1. HfBaAlOx glass (Hf:Ba:Al = 79:12:9): r²SCAN with HSE06's shift (remark: a learned potential made the glass) theoretical Tauc bandgap E_g 5.565 eV, RI at 633 nm 1.997
2. Si-Y-Al-O-N glass (cation ratio Si:Y:Al = 69:26:5, N/(N+O) = 0.4): r²SCAN with HSE06's shift (remark: a learned potential made the glass) theoretical Tauc bandgap E_g 4.767 eV, RI at 633 nm 1.865
3. Si-Zr-O-N glass (cation ratio Si:Zr = 84:16, N/(N+O) = 0.57): r²SCAN with HSE06's shift (remark: a learned potential made the glass) theoretical Tauc bandgap E_g 4.001 eV, RI at 633 nm 1.940
4. Sn₀.₄₅Al₀.₂₈In₀.₂₇Ox glass: r²SCAN with HSE06's shift (remark: a learned potential made the glass) theoretical Tauc bandgap E_g 2.632 eV, RI at 633 nm 1.982
5. amorphous Al77Hf23 oxide: r²SCAN with HSE06's shift (remark: a learned potential made the glass) theoretical Tauc bandgap E_g 5.951 eV, RI at 633 nm 1.802
6. Y₀.₄Sc₀.₂₉La₀.₁₇Zr₀.₁₄Ox glass: r²SCAN with HSE06's shift (remark: a learned potential made the glass) theoretical Tauc bandgap E_g 5.349 eV, RI at 633 nm 2.060
7. Si-Al-Zr-O-N glass (cation ratio Si:Al:Zr = 67:21:12, N/(N+O) = 0.64): r²SCAN with HSE06's shift (remark: a learned potential made the glass) theoretical Tauc bandgap E_g 3.789 eV, RI at 633 nm 1.996
8. amorphous Ge48Sb22S30: r²SCAN with HSE06's shift (remark: a learned potential made the glass; this method failed a lab check: Tauc gap, between like materials) theoretical Tauc bandgap E_g 0.357 eV
9. Hf₀.₄Ta₀.₂₃Te₀.₃₇Ox glass: r²SCAN with HSE06's shift (remark: a learned potential made the glass) theoretical Tauc bandgap E_g 4.100 eV, RI at 633 nm 2.099
10. SiKOx glass (Si:K = 95:5): r²SCAN with HSE06's shift (remark: a learned potential made the glass) theoretical Tauc bandgap E_g 7.818 eV, RI at 633 nm 1.452
11. amorphous Si63Ba37 oxynitride with 51% N: r²SCAN with HSE06's shift (remark: a learned potential made the glass) theoretical Tauc bandgap E_g 3.800 eV, RI at 633 nm 1.871
12. Hf₀.₄Zr₀.₂₆Al₀.₁₈Ta₀.₁₆Ox glass: r²SCAN with HSE06's shift (remark: a learned potential made the glass) theoretical Tauc bandgap E_g 4.912 eV, RI at 633 nm 2.098
13. amorphous Al49Y36Si15 oxide: r²SCAN with HSE06's shift (remark: a learned potential made the glass) theoretical Tauc bandgap E_g 5.854 eV, RI at 633 nm 1.751
14. amorphous Zn66In17W17 oxide: r²SCAN with HSE06's shift (remark: a learned potential made the glass) theoretical Tauc bandgap E_g 3.200 eV, RI at 633 nm 2.054
15. amorphous Ge33As23Se44: r²SCAN with HSE06's shift (remark: a learned potential made the glass; this method failed a lab check: Tauc gap, between like materials) theoretical Tauc bandgap E_g 1.025 eV
16. Si₀.₄₇Y₀.₂₁Al₀.₂Ge₀.₁₂Ox glass: r²SCAN with HSE06's shift (remark: a learned potential made the glass) theoretical Tauc bandgap E_g 5.800 eV, RI at 633 nm 1.660
17. amorphous Si30Al29Ge23B18 oxide: r²SCAN with HSE06's shift (remark: a learned potential made the glass) theoretical Tauc bandgap E_g 5.877 eV, RI at 633 nm 1.549
18. B₀.₄₉Ge₀.₃₉Si₀.₁₂Ox glass: r²SCAN with HSE06's shift (remark: a learned potential made the glass) theoretical Tauc bandgap E_g 5.934 eV, RI at 633 nm 1.539
19. Ge–Te–Se glass (13 at.% Ge, 36 at.% Te and 51 at.% Se): r²SCAN with HSE06's shift (remark: a learned potential made the glass; this method failed a lab check: Tauc gap, between like materials) theoretical Tauc bandgap E_g 1.044 eV
20. Al₀.₇Si₀.₃Ox glass: r²SCAN with HSE06's shift (remark: a learned potential made the glass) theoretical Tauc bandgap E_g 5.918 eV, RI at 633 nm 1.633
21. Si–As–Te–Se glass (9 at.% Si, 20 at.% As, 41 at.% Te and 30 at.% Se): r²SCAN with HSE06's shift (remark: a learned potential made the glass; this method failed a lab check: Tauc gap, between like materials) theoretical Tauc bandgap E_g 0.988 eV
22. amorphous Si56B23P16Ge5 oxide: r²SCAN with HSE06's shift (remark: a learned potential made the glass) theoretical Tauc bandgap E_g 6.784 eV, RI at 633 nm 1.472
23. amorphous Ge40Te31S29: r²SCAN with HSE06's shift (remark: a learned potential made the glass; this method failed a lab check: Tauc gap, between like materials) theoretical Tauc bandgap E_g 0.772 eV
24. AlTaOx glass (Al:Ta = 78:22): r²SCAN with HSE06's shift (remark: a learned potential made the glass) theoretical Tauc bandgap E_g 5.120 eV, RI at 633 nm 1.798